isolated Li⁰–Ge⁰ atom pair, lowest electronic state found, classical scattering, repulsive part of the potential, vs. center-of-mass energy
functional: scalar-relativistic PBE0
remark: not checked against measurements
momentum-transfer cross section (at 100 eV): 1.67 Å²
momentum-transfer cross section (at 300 eV): 0.852 Å²
momentum-transfer cross section (at 1000 eV): 0.335 Å²
momentum-transfer cross section (at 3000 eV): 0.127 Å²

isolated O⁰–Ru⁰ atom pair, lowest electronic state found, classical scattering, repulsive part of the potential, vs. center-of-mass energy
functional: scalar-relativistic LDA
remark: not checked against measurements
momentum-transfer cross section (at 100 eV): 2.41 Å²
momentum-transfer cross section (at 300 eV): 1.53 Å²
momentum-transfer cross section (at 1000 eV): 0.805 Å²
momentum-transfer cross section (at 3000 eV): 0.367 Å²

isolated He⁰–In⁰ atom pair, lowest electronic state found, classical scattering, repulsive part of the potential, vs. center-of-mass energy
functional: scalar-relativistic LDA
remark: not checked against measurements
momentum-transfer cross section (at 100 eV): 1.72 Å²
momentum-transfer cross section (at 300 eV): 0.849 Å²
momentum-transfer cross section (at 1000 eV): 0.351 Å²
momentum-transfer cross section (at 3000 eV): 0.129 Å²

an isolated pair of neutral H and B atoms, lowest electronic state found, classical scattering by the repulsive part of the potential, by centre-of-mass energy
functional: scalar-relativistic LDA
remark: not checked against measurements
momentum-transfer cross section (at 100 eV): 0.349 Å²
momentum-transfer cross section (at 300 eV): 0.108 Å²
momentum-transfer cross section (at 1000 eV): 0.0223 Å²